| formula | symmetry | method | ωLO,max [1/cm] |
|---|---|---|---|
| cubic AuGaCr4S8 | F-43m | r2SCAN and PBEsol+U | 382 |
| monoclinic monocalcium dialuminate | C2/c | r2SCAN meta-GGA | 1021 |
| α-manganese(II) orthogermanate | - | r2SCAN+U and HSE06 | 818 |
| rhombohedral rubidium chlorate | R3m | r2SCAN meta-GGA | 1021 |
| monoclinic CaBiBS4 | C2/m | r2SCAN and r2SCAN+rVV10 | 917 |
| trigonal zinc titanium nitride | P3m1 | r2SCAN meta-GGA | 742 |
| monoclinic zirconium(IV) iodide | C2/c | r2SCAN and r2SCAN+rVV10 | 243 |
| triclinic Na2Ba2UO2S4 | P-1 | r2SCAN meta-GGA | 727 |
| monoclinic zirconium nitride fluoride | P2_1/c | r2SCAN meta-GGA | 829 |
| tetragonal KNaNdTaO5 | P4/nmm | r2SCAN meta-GGA | 850 |
| monoclinic TiSn6F16 | C2/c | r2SCAN and r2SCAN+rVV10 | 615 |
| orthorhombic BaSc2Te4 | Pnma | r2SCAN and r2SCAN+rVV10 | 250 |
| Bi2GeTe4 | R-3m | r2SCAN and r2SCAN+rVV10 | 155 |
| tetragonal potassium monosilicide | I4_1/acd | r2SCAN meta-GGA | 367 |
| La2Ag2O2TeS | P4mm | r2SCAN meta-GGA | 518 |
| orthorhombic TlCuZrS3 | Cmcm | r2SCAN meta-GGA | 331 |
| orthorhombic SrLaAgTeSe2 | Cmcm | r2SCAN and r2SCAN+rVV10 | 192 |
| SrCaPb | Pnma | r2SCAN meta-GGA | 176 |
| orthorhombic Ba2Mg2B2TeO10 | Cmce | r2SCAN meta-GGA | 1405 |
| triclinic Cs2Al2O(AsO4)2 | P-1 | r2SCAN meta-GGA | 1078 |
| trigonal WMo2Se4S2 | P3m1 | r2SCAN and r2SCAN+rVV10 | 425 |
| triclinic Fe3(SO4)2(OH)5·2H2O | P1 | r2SCAN+U+rVV10 and HSE06 | 3718 |
| orthorhombic Ba3CaSn2 | Ibam | r2SCAN meta-GGA | 170 |
| triclinic Sr2CoMoO6 | P-1 | r2SCAN+U and HSE06 | 763 |